With r2SCAN+rVV10, we obtain for a hexagonal Mg(0001)/cubic ZrRu(110) junction, coincidence cell 2 an interface separation energy of 2.45 J m⁻², a closest atomic contact across the interface of 2.63 angstrom and a contact potential difference Φ(Mg) − Φ(ZrRu) of -0.392 eV.
With r2SCAN+rVV10, we obtain for the rutile-type SiO₂(100)–In(101) interface (remark: this method failed a lab check: a work of adhesion's change between two substrates) a work of interfacial separation per unit area of 0.260 J m⁻², a work of adhesion Wad (at most 2γ_metal) of 0.264 J m⁻² and an equilibrium contact angle of 119 degrees. When In on SiO2 is measured, the work of adhesion is 0.208 J/m² (429 K, liquid metal, in ultrahigh vacuum, sessile drop).
Calculations on an orthorhombic InS(010)/cubic Ge(111) junction with r2SCAN+rVV10 yield an interface separation energy of 1.29 J m⁻², a closest atomic contact across the interface of 2.24 angstrom and a dipole-induced potential shift at the interface of 1.37 eV.
Calculations on a hexagonal YCu₅(0001)/cubic LuRh₂(111) junction with r2SCAN+rVV10 yield an interface separation energy of 4.23 J m⁻², a closest atomic contact across the interface of 2.56 angstrom and a contact potential difference Φ(YCu₅) − Φ(LuRh₂) of -1.20 eV.
Calculations on a fcc Au(110)/monoclinic InGa₃N₄(010) [wurtzite (11-20)] junction with r2SCAN+rVV10 (remark: this method failed a lab check: work of separation) yield an interface separation energy of 1.49 J m⁻².
With r2SCAN+rVV10, we obtain for an orthorhombic K₂PtS₂(011)/trigonal La₂O₃(011̄1) junction an interface separation energy of 0.452 J m⁻², a closest atomic contact across the interface of 2.53 angstrom and a dipole-induced potential shift at the interface of -0.568 eV.
Calculations on a L12 VRh₃(111)/hexagonal MoS₂(0001) junction with r2SCAN+rVV10 (remark: this method failed a lab check: work of separation) yield an interface separation energy of 1.75 J m⁻².
Calculations on I4/mmm ZrH2(101) on P-3m1 Co2AlSi2(0001) with r2SCAN+rVV10 yield an interface separation energy of 2.39 J m⁻², a closest atomic contact across the interface of 2.43 angstrom and a contact potential difference Φ(ZrH₂) − Φ(Co₂AlSi₂) of -1.26 eV.
Calculations on a bcc Mo(110)/tetragonal CuGaSe₂(101) junction with r2SCAN+rVV10 (remark: this method failed a lab check: work of separation) yield an interface separation energy of 2.36 J m⁻².
With r2SCAN+rVV10, we obtain for a trigonal BaMg₂Bi₂(0001)/cubic CaO(100) junction, coincidence cell 2 an interface separation energy of 0.866 J m⁻², a closest atomic contact across the interface of 1.99 angstrom and a dipole-induced potential shift at the interface of 2.32 eV.
With r2SCAN+rVV10, we obtain for a rhombohedral Sb(0001)/tetragonal Cu₂ZnSiTe₄(110) junction (remark: this method failed a lab check: work of separation) an interface separation energy of 0.373 J m⁻².
With r2SCAN+rVV10, we obtain for Ag(111) on Ta-ended Ta2N(0001) (ε-Fe2N structure) a work of interfacial separation per unit area of 3.24 J m⁻², a work of adhesion Wad (at most 2γ_metal) of 2.48 J m⁻², an equilibrium contact angle of 0 degrees and an equilibrium interfacial distance d0 of 2.39 angstrom.